Simulation summary

ωB97M-V/SMD//B3LYP-D4 gives the second intermediate in the aqueous cleavage of the Ge-O bond of Ge(OH)-OGeOH (a cluster model of GeO) by HCl (3 further explicit waters, etchant at 1 mol/L, its parts already together, associative path; at this point: adduct) a Wiberg index of the scissile Ge–O bond to the leaving group of 0.75, an IAO partial charge of the central Ge of 0.86 e and a partial charge on the leaving oxygen from intrinsic atomic orbital analysis of -0.91 e. ωB97M-V/SMD//B3LYP-D4 predicts that the first transition state in the aqueous cleavage of the Ge-O bond of Ge(SiH3)3-OH (a cluster model of SiGe) by HF2⁻ (3 further explicit waters, etchant at 1 mol/L, associative path; at this point: Ge-F forms and 2 H transfers) has a Wiberg index of the scissile Ge–O bond to the leaving group of 0.43, an IAO partial charge of the central Ge of 0.32 e, a partial charge on the leaving oxygen from intrinsic atomic orbital analysis of -0.77 e and a WBI(Ge–F, forming) of 0.24. ωB97M-V/SMD//B3LYP-D4 predicts that the second transition state in the aqueous cleavage of the Ge-O bond of Ge(OGeH3)2(OH)-OGeH3 (a cluster model of GeO2) by HF with H3O⁺ (3 further explicit waters, etchant at 1 mol/L, its parts already together, associative path; at this point: Ge-O breaks) has a Wiberg index of the scissile Ge–O bond to the leaving group of 0.14, an IAO partial charge of the central Ge of 1.78 e and a partial charge on the leaving oxygen from intrinsic atomic orbital analysis of -0.80 e. ωB97M-V/SMD//B3LYP-D4 predicts that the second transition state in the aqueous cleavage of the Ge-O bond of Ge(OH)-OGeOH (a cluster model of GeO) by F⁻ (3 further explicit waters, etchant at 1 mol/L, associative path; at this point: 2 H transfers) has a Wiberg index of the scissile Ge–O bond to the leaving group of 0.73, an IAO partial charge of the central Ge of 0.79 e and a partial charge on the leaving oxygen from intrinsic atomic orbital analysis of -0.92 e.